DFT results

At the PBEsol+SOC level, orthorhombic TiFeSi [Pnma, no. 62] shows an electronic DOS in a window of about ±0.4 eV centered on the Fermi energy of 0.569 states/eV per atom.
According to PBEsol, the (10-11) surface of V5Co8 [R-3m] (11.8 Å film) (remark: doubtful) has an E_surf of 3.1 J/m^2.
According to r2SCAN, hexagonal Ti4In3 [P63/m, no. 176] has a volume per atom of 19 Å^3/atom.
At the PBEsol level, a C dopant on a N site in tetragonal GaAlNP [P-4m2, no. 115] (1 in 8) shows a ΔE_sub of 2.4 eV.
According to LDA, a Te dopant on a S site in tetragonal germanium disulfide [P42/nmc, no. 137] (1 in 16) has a ΔE_sub of 1.1 eV.
According to optB88-vdW, the tetragonal Ti2MoSb(110) surface [P4/mmm, no. 123] (9.6 Å film) (remark: doubtful: it includes the strain energy of another functional's geometry) has an E_surf of 1.2 J/m^2.
According to rev-vdW-DF2, a Cl dopant on a Se site in rhombohedral ordered GaSe0.5S0.5 [R3m, no. 160] (1 in 7) (remark: doubtful) has a total spin moment per cell of 0.424 μ_B and a maximum local spin moment of 0.012 μ_B.
At the LDA level, neutral interstitial C in monoclinic Nb4IrPd3Si4 [Pm, no. 6] (24-atom cell, from the pure elements) (remark: doubtful: it includes the strain energy of another functional's geometry) shows a defect formation enthalpy ΔHf of 1.7 eV.
According to r2SCAN, hexagonal MnNiSn [P63/mmc, no. 194] has an a of 4.369 Å, a cell length c of 5.541 Å, a volumetric mass density of 8.424 g/cm3, an average nearest-neighbor distance of 2.605 Å and a shortest interatomic distance d_min of 2.522 Å.
At the r2SCAN level, an Al dopant on an As site in tetragonal La4GeAs2 [I-42d, no. 122] (1 in 8) shows an a of 9.317 Å, a cell length c of 9.310 Å, a mean distance between the dopant and its 8 nearest neighbours of 3.276 Å and a relative change in volume per atom of 1.107 %.
According to HSE06, a Ga dopant on an Al site (next to 12 Ti) in monoclinic Ti8Al3 [C2/m, no. 12] (1 in 9) has a ΔE_sub of -0.3 eV.
At the r2SCAN+D3(BJ) level, the hexagonal La2RhPtP2(11-20) surface [P-6m2, no. 187] (4.1 Å film) shows a WF of 3.6 eV.
According to vdW-DF3-opt2, monoclinic ordered ZrTe0.5Se1.5 [Cm, no. 8] has a volume per atom of 23 Å^3/atom.
At the vdW-DF-C09 level, monoclinic Ta2W3S10 [Cm, no. 8] (remark: doubtful: it includes the strain energy of another functional's geometry) shows an enthalpy of formation of -1.2 eV per atom.
At the r2SCAN level, tetragonal SrCaMg8Ge6 [I4/mmm, no. 139] shows a volumetric mass density of 3.549 g/cm3, an average nearest-neighbor distance of 2.762 Å, an a of 6.362 Å, a cell length c of 17.52 Å, an average distance d_avg from Sr to the 16 nearest atoms of 3.503 Å and an average distance d_avg from Ca to the 16 nearest atoms of 3.499 Å.
At the LDA level, cubic Pd3Sn2S2 [I213, no. 199] shows an electronic DOS in a window of about ±0.4 eV centered on the Fermi energy of 0.343 states/eV per atom.
At the HSE06 level, a neutral vacancy on the Ti sublattice (14-fold site) in tetragonal Ti3PtO [I4/mcm, no. 140] (40-atom cell) shows an electronic DOS in a window of about ±0.4 eV centered on the Fermi energy of 0.561 states/eV per atom.
According to r2SCAN+rVV10, a Cl dopant on a Te site in trigonal NbMoSe3Te [P-3m1, no. 164] (1 in 6) has an a of 3.417 Å, a cell length c of 26.60 Å, a mean distance between the dopant and its 3 nearest neighbours of 2.520 Å and a relative change in volume per atom of -1.239 %.
At the PET-OMat-S+D3(BJ) (machine-learned potential) level, Te substituting for Se (site 3 of 4) in AuPSe4 [P-1] (1 in 24) shows a ΔE_sub of 0.3 eV.
At the GAM level, a neutral vacancy on the Pd sublattice (12-fold site) in tetragonal Y2Pd6B [P4/mmm, no. 123] (36-atom cell, from the pure elements) (remark: doubtful: it includes the strain energy of another functional's geometry) shows a defect formation enthalpy ΔHf of 2.3 eV.
According to SG4, the pyrite-type lead dioxide(110) surface (3.8 Å film) has a theoretical Eg^dir of 0.869 eV.
According to TASK, the rhombohedral indium oxide(11-20) surface (11.0 Å film) has a theoretical band-gap energy of 1.9 eV. In experiments on bulk In2O3 (corundum (α), R-3c), the optical gap is 3.7 eV.
At the HSE06 level, the monoclinic Ag5Cu2(100) surface [C2/m, no. 12] (9.5 Å film) shows an electronic DOS in a window of about ±0.2 eV centered on the Fermi energy of 0.279 states/eV per atom.
At the r2SCAN+rVV10 level, a N dopant on a Se site (site 3 of 3) in a sheet of In8Te2Se3S3 (1 in 6) (remark: doubtful) shows a conduction band minimum below the vacuum level of 5.1 eV.
At the HSE03 level, a neutral Zn interstitial in CdZn7S6Te2 [P3m1] (48-atom cell) shows a theoretical max. energy gap near EF of 0.828 eV and a theoretical electronic gap between occupied and empty levels of 0.828 eV.
At the SOGGA level, a neutral vacancy on the Ti sublattice (site 2 of 3) in orthorhombic NbTi5Si6 [Immm, no. 71] (24-atom cell) (remark: doubtful: the average over energy may be far from the value at the Fermi level itself, and can even change the other way) shows an electronic DOS in a window of about ±0.4 eV centered on the Fermi energy of 0.623 states/eV per atom.
At the PBEsol level, the orthorhombic gadolinium fluoride(010) surface (3.5 Å film) shows a magnetization M of 1.8 μ_B/atom.
According to PBEsol, a neutral Al vacancy (site 1 of 3) in In2Ga2Al3N7 [R3m] (42-atom cell) has a total spin moment per cell of 3 μ_B and a maximum local spin moment of 0.510 μ_B.
According to HSE06, an Y dopant on a Sc site (5-fold site) in tetragonal Sc2Te [I4/mmm, no. 139] (1 in 20) has an electronic DOS in a window of about ±0.4 eV centered on the Fermi energy of 0.700 states/eV per atom.
According to r2SCAN-L, a neutral Nb vacancy (site 2 of 4) in Nb4WCr3N4 [P4mm] (48-atom cell) has an electronic DOS in a window of about ±0.4 eV centered on the Fermi energy of 0.418 states/eV per atom.
At the r2SCAN level, the monoclinic Sr2SbSnP(010) surface [P21/m, no. 11] (17.6 Å film) shows an E_surf of 0.6 J/m^2.
At the PBEsol level, tetragonal FrNa2AsS4 [I-42m, no. 121] shows a minimum optical phonon frequency ω_min at the Γ point (imaginary modes negative) of 40.80 cm^-1.